Computed values

At the PBEsol level, tetragonal copper thiochromite (CuCr₂S₄) (#141) shows a lattice constant a of 6.847 Å and a lattice constant c of 9.676 Å.

According to PBEsol, a (101̄1) slab of rhombohedral NiFe (#166) (film 8.5 angstroms in thickness) has a mean distance to the nearest neighbour of 2.418 Å, a distance between the film's outermost nuclei of 7.766 Å and a shortest distance between two atoms of 2.410 Å.

At the LDA level, orthorhombic CoCuAl₂ (#67) (remark: doubtful: it includes the strain energy of another functional's geometry) shows an energy of formation of -0.44 eV per atom.

At the PBE level, monoclinic BeGa₂O₄ (#11) shows a volume of 11.6 Å³ per atom.

At the WC level, the (11-20) surface of C2Si (P3m1) (7.3 Å film) shows a work function of 4.82 eV.

When BN (cubic, F-43m) is measured, the electron affinity is -0.3 eV. According to HSEsol, a (101̄0) slab of w-boron nitride (film 4.4 angstroms in thickness) has an electron affinity of 0.92 eV.

At the PBE+D3 level, monoclinic InGaAl₂Sb₄ (#8) shows a theoretical smallest direct gap of 0.536 eV.

At the PBEsol level, a (101̄0) slab of trigonal Mg₃SSe₂ (#164) (film 6.6 angstroms in thickness) shows an ionization potential of 4.23 eV.

According to PBE, a substitutional iron impurity at the nickel site (FeNi) (site 3 of 3) in trigonal NiCuAl₃ (#156) (1 of 9 replaced) has a density of states within about 0.4 eV of the Fermi level of 0.228 states/eV per atom.

At the PBEsol+D3(BJ) level, a sheet of BiSbTe3 (P2/m) (2 layers) shows an ionization potential of 4.87 eV.

At the PBEsol level, the (11-20) surface of VNbC2 (P-6m2) (5.9 Å film) shows a density of states within about 0.2 eV of the Fermi level of 0.563 states/eV per atom, a spin polarisation near the Fermi level of 10.44 % and a largest spin moment on one atom of 0.302 μB.

According to PBE, LuScPt2Bi2 (R3m) has a density of states within about 0.4 eV of the Fermi level of 0.105 states/eV per atom.

In the lab, CuInS2 (I-42d) shows an ionisation energy of 5.05 eV. According to PBE+D3(BJ), a (112̄0) slab of trigonal copper indium disulfide (CuInS₂) (#156) (film 5.9 angstroms in thickness) has an ionization potential of 5.03 eV.

At the PBEsol level, a (101̄1) slab of rhombohedral RhPd (#166) (film 7.0 angstroms in thickness) shows a density of states within about 0.2 eV of the Fermi level of 1.798 states/eV per atom.

According to PBE, a substitutional tungsten impurity at the hafnium site (WHf) (14-fold site) in hexagonal Hf₅Sb₄ (#193) (1 of 20 replaced) has a lattice constant a of 8.769 Å, a lattice constant c of 5.878 Å, a mean distance from the doped site to its 14 nearest neighbours of 3.192 Å and a change in volume per atom of -0.639 %.

According to PBEsol, a (0001) slab of hexagonal AgMg₃ (#194) (film 9.7 angstroms in thickness) has a mean distance to the nearest neighbour of 2.929 Å, a distance between the film's outermost nuclei of 7.506 Å and a shortest distance between two atoms of 2.852 Å.